First-principles data

formula & symmetry & system & functional & result \\
\hline
tetragonal AlZnCo$_{2}$Rh$_{2}$Ti$_{2}$ & P$\bar{4}$m2, #115 & P-4m2 order with 67% unlike pairs & DFT-r2SCAN & DOS within ~0.4 eV of E$_{F}$ 0.588 states/eV per atom; total energy with respect to the P$\bar{4}$m2 configuration with 100% unlike-atom pairs 63.88 meV per atom \\
tetragonal Zn$_{3}$Au$_{4}$Ti & P4/mmm, #123 & - & DFT (LDA) & DOS within ~0.4 eV of E$_{F}$ 0.475 states/eV per atom \\